DFT results

formula & symmetry & case & method & work function [eV] \\
\hline
monoclinic Nb$_{2}$Mo$_{3}$Se$_{10}$ & No. 8 & sheet, 2-layer slab & r2SCAN meta-GGA & 5.47 \\
cubic Sr$_{2}$Ir & No. 225 & (110) surface, 7.6 Å thick layer & r2SCAN+D3(BJ)-ATM & 2.79 \\
La$_{3}$RuSn & - & (010) film, ca. 7 Å thick, in the ordered crystal's own setting, outermost La sites occupied by Lu & DFT-LDA & 3.26 \\
monoclinic W$_{5}$Mo$_{7}$ & No. 12 & (100) surface, 20.0 Å thick layer & HSE06 hybrid DFT & 4.69 \\
trigonal HfZrCN & No. 156 & (11$\bar{2}$0) surface, 8.0 Å thick layer & DFT (PBEsol) & 3.53 \\
Ta3In & - & (110) film, about 7 Å thick, with Pb for the outermost In & HSE06 hybrid DFT & 4.58 \\
Zr3O & P6322 & (11-20) surface, 8.4 Å film & r2SCAN meta-GGA & 3.37 \\
monoclinic TiNb$_{4}$ & No. 12 & (100) surface, 20.2 Å thick layer & WC & 3.80 \\
tetragonal LaRuNiAs$_{2}$ & No. 129 & (100) surface, 8.5 Å thick layer & DFT (PBEsol) & 4.05 \\
cubic HfIrSn & No. 216 & (110) surface, 6.7 Å thick layer & optB88-vdW & 4.05 \\
Rb2Ni3S4 & Fmmm & (110) surface, 10.0 Å film & DFT (PBEsol) & 3.90 \\
rhombohedral MoPd$_{2}$ & No. 166 & (11$\bar{2}$0) surface, 11.0 Å thick layer & DFT (PBEsol) & 4.63 \\
Mg$_{2}$ScSn$_{3}$ & - & (100) film, t$_{film}$ ≈ 9 Å, surface ∥ parent {110}_tet, Zn replacing the outermost Mg & DFT-LDA & 4.32 \\
Ti8Ir2Ga & C2/m & (110) surface, 4.1 Å film & DFT-LDA & 2.99 \\
orthorhombic Ba$_{2}$TaAs$_{3}$ & No. 63 & (100) surface, 19.2 Å thick layer & SG4 & 2.05 \\
CoCuIn3 & P3m1 & (11-20) surface, 4.4 Å film & vdW-DF3-opt1 & 4.35 \\